Computed values

Calculations on a (100)-oriented CdRb2SiSe4 surface [I-42m] with r2SCAN yield a surface energy γ of 0.24 J/m².
With r2SCAN, we obtain for a (101)-oriented SnNiSc surface [Pnma] (spin-paired calculation) a surface energy γ of 1.23 J/m².
Calculations on a (10-3)-oriented PbNb8Ta7C16 surface [P-1] with r2SCAN yield a surface energy γ of 1.24 J/m².
With r2SCAN, we obtain for a (001)-oriented rocksalt YSb surface a surface energy γ of 0.60 J/m².
With PBEsol, we obtain for the (010) surface of TaNb3C4 [Cmmm] a surface energy γ of 1.69 J/m².
Calculations on a (001)-oriented Al6CuRu5 surface [Immm] with RPBE yield a surface energy γ of 1.96 J/m².
With r2SCAN, we obtain for the (111) surface of NbSi2 [Cmcm] a surface energy γ of 1.33 J/m².
With r2SCAN, we obtain for a (001)-oriented CuAu-ordered AlInAs2 surface a surface energy γ of 0.90 J/m².